Calculations on a neutral Si-site vacancy in LuScSi₂O₇ in C2 (33-atom simulation cell) with r2SCAN+rVV10 yield a net magnetic moment of the simulation cell (spin only) of 4 Bohr magnetons and a largest atomic spin magnetic moment of 0.871 Bohr magnetons.

With DFT-PBE, we obtain for a Ge-on-As substitution in In₂GaP₂As in P3m1 (sublattice concentration 1/4) (remark: doubtful) a net magnetic moment of the simulation cell (spin only) of 0.186 Bohr magnetons and a largest atomic spin magnetic moment of 0.026 Bohr magnetons.

Calculations on the (001) surface of Sc₂AlN₃ in Immm (t_film = 4.6 Å) with DFT-PBE yield an avg. NN distance rNN of 2.096 Å, a separation of the film's two opposite outermost atomic planes of 2.915 Å and a shortest interatomic contact of 2.071 Å.

With DFT-PBE, we obtain for a neutral Ta-site vacancy in TaNbCN in R3m (28-atom simulation cell) a mean radial displacement of the defect's first coordination shell (positive outward) of 0.064 Å and a largest displacement of a host atom of 0.173 Å.

With PBE+D3(BJ), we obtain for ordered Bi₂S₁.₅Te₁.₅ in C2/m a unit cell dimension a of 19.56 Å, a unit-cell parameter b of 4.200 Å, a cell length c of 7.277 Å, a ρ of 7.348 g/cm3, an avg. NN distance rNN of 2.871 Å and an angle β between the conventional lattice vectors a and c of 96.28 °.

With DFT-r2SCAN, we obtain for a neutral S vacancy (next to 2 Nb and 1 Re) in a sheet of NbMoReS6 (27-atom cell) a separation of the outermost nuclei along the surface normal of 3.223 Å, a mean radial displacement of the defect's first coordination shell (positive outward) of -0.001 Å and a largest displacement of a host atom of 0.102 Å.

With PW91, we obtain for the (010) surface of SrCaZn₄P₄ in C2/m (t_film = 6.0 Å) a valence band maximum below the vacuum level of 3.82 eV.

Calculations on the (10-10) surface of wurtzite InN in P6₃mc (t_film = 9.2 Å) with DFT-PBEsol yield an electron affinity of 4.85 eV. As measured, InN (P63mc) has an electron affinity of 5.8 eV (approximate).

With DFT-r2SCAN, we obtain for the (100) surface of TiNiGe₂ in Pmn2₁ (t_film = 9.7 Å) a specific surface energy of 1.21 J/m2.

With DFT-PBE, we obtain for ordered In₀.₇₅Ga₀.₂₅P in P-43m a ρ of 4.476 g/cm3, an avg. NN distance rNN of 2.477 Å, a unit cell dimension a of 5.844 Å, an average distance from In to its 4 nearest neighbors of 2.569 Å and an average distance from Ga to its 4 nearest neighbors of 2.421 Å.

Calculations on the (100) surface of Te₅Se in C2 (t_film = 17.5 Å) with PW91 (remark: doubtful: it includes the strain energy of another functional's geometry) yield a specific surface energy of 0.42 J/m2.

Calculations on a neutral Na-site vacancy in O3-type NaCoO₂ (28-atom simulation cell) with DFT-PBE yield a mean radial displacement of the defect's first coordination shell (positive outward) of 0.035 Å and a largest displacement of a host atom of 0.103 Å.

With DFT-PBEsol, we obtain for the (10-10) surface of 2H-Si₀.₅Ge₀.₅ (16.9 Å thick hydrogen-passivated film) a theoretical direct gap Eg,dir of 0.542 eV.

With DFT-r2SCAN, we obtain for In₃Ga₂AlAsN₅ in P3m1 (remark: doubtful: it includes the strain energy of another functional's geometry) a formation energy per atom of -0.26 eV atom⁻¹.

With r2SCAN+D3(BJ), we obtain for an As-on-Se substitution (site 2 of 3) in ordered GaTe₀.₂₅Se₀.₇₅ in P3m1 (x_As = 8.33%) (remark: doubtful: the moment doesn't fit the electron count, so bands are partly filled on this k-mesh) a theoretical largest spacing between adjacent energy levels near the Fermi level of 0.522 eV and a theoretical HOMO-LUMO energy gap ΔEHL of 0.000 eV.

Calculations on a Nb-on-Hf substitution (site 2 of 2) in Hf₂Zr₃TaN₆ in P3m1 (x_Nb = 25%) with AM05 yield a mean density of states in a window of roughly ±0.4 eV centred on EF of 0.321 states/eV per atom.